Compound, System, Functional, Remark, "ΔG_TS4 relative to the sum of the isolated reactants (Sn-O scission, T = 25 °C) [kJ mol⁻¹]", Gibbs energy ΔG of the post-reactive complex relative to the reactants at infinite separation (25 °C) [kJ mol⁻¹]
aqueous cleavage of the Sn-O bond of Sn(CH3)(OH)2-OSn(OH)2CH3 (a cluster model of a tin-oxo resist) by oxalic acid, "3 further explicit waters, etchant at 1 mol/L, a path on which the metal first binds the new group", ωB97M-V/SMD//B3LYP-D4, "this method missed its lab check; includes the metal's uptake of water; the metal may hold too few waters; forms with a further bridge, which can be much lower, were left out", -38.3, -51.1